Computed values

Compound & System & Theory & Remark & Result \\
\hline
amorphous gallium-zinc oxide (1:2 Ga:Zn) & interstitial H (charge 0; as a hydroxyl; nearest metals Ga at 2.4 Å, Zn at 2.5 Å, Ga at 2.6 Å, Zn at 2.7 Å and Zn at 2.8 Å) & HSE06 hybrid DFT & not checked against measurements; a learned potential made the glass & energy of this form relative to the mean of the charge states either side, positive when it is never stable, counting only the hydride at -1 1.03 eV \\
amorphous In-Zn oxide (In:Zn = 1:5) & O vacancy with one H 2.7 Å away (charge 0; as H on metal; the missing O was bonded to 1 In and 2 Zn; the metals nearest to the vacant site are In at 1.7 Å, Zn at 2.2 Å, Zn at 2.5 Å, Zn at 2.6 Å and Zn at 3.1 Å) & HSE06 hybrid DFT & not checked against measurements; a learned potential made the glass & energy with respect to the mean of the two adjacent charge states (positive means this state is never stable) 0.40 eV \\